First-principles data

Crystal & Space group & Method & Result & observed \\
\hline
NbNi$_{4}$Rh intermetallic & Cm, #8 & DFT (r2SCAN) & shear modulus 87 GPa; Young's modulus 231 GPa & - \\
ditungsten nitride (W$_{2}$N) & I4$_{1}$/amd, #141 & r2SCAN+rVV10 & density 17.66 g/cm³; energy above competing phases 195 meV/atom; cohesive energy 7.36 eV/atom; states at Fermi level 0.50 per eV per atom & W2N (cubic, Fm-3m): density = 17.7 g/cm³ \\